Computed values

triclinic Nb$_{2}$MoO$_{8}$ in P1 by EV93 → mean clamped-ion dielectric constant 5.124, isotropically averaged refractive index n(λ → ∞) 2.264
orthorhombic Mg$_{2}$ZnCdPt$_{2}$O$_{8}$ in Imm2, +1% uniaxial deformation along [010] by DFT (PBEsol) (remark: doubtful) → mean clamped-ion dielectric constant 5.410, isotropically averaged refractive index n(λ → ∞) 2.326